Simulation summary

crystal, space group, case, functional, result
monoclinic CaCdBr4, "P2/m, monoclinic", uniaxial [001] strain of -3%, GLLB-SC, theoretical lowest direct band-gap energy E_dir 5.118 eV
BiSbO2Te2, Cmmm, at 1.5 GPa, optB88-vdW, atomic volume 24.9 Å3/atom